DFT results

## amorphous In-Ga oxide (In:Ga = 1:2), In atom (bonded to 5 O; 3.69 Å from the defect) at interstitial H (charge +1; as a hydroxyl; nearest metals Ga at 2.4 Å, Ga at 2.5 Å, In at 3.0 Å, Ga at 3.2 Å and Ga at 3.3 Å)
r2SCAN results
remark: not checked against measurements; a learned potential made the glass; includes a lasting rearrangement of the glass; without the cell's charged background, about 0.2 eV higher per unit of positive charge; with the core hole its sign may differ
initial-state In 1s binding energy relative to the average for indium in the defect-free film: 0.00 eV
In 1s binding energy shift in the initial-state approximation, relative to the same atom without the defect: 0.05 eV